* diffusion of the pair of substitutional Ti and a vacancy on Al sites along the coincidence interface of Al3Sc(111) with Ta-terminated WC-type TaN(0001), 1:4 lattice match, 0° rotation, strains of -1.6% and -1.6% in TaN: GGA-PBEsol (remark: the same calculation in r2SCAN missed its lab check; an idealized interface; not relaxed in its magnetic state) point-defect segregation energy from bulk Al₃Sc (negative if exothermic) 0.12 eV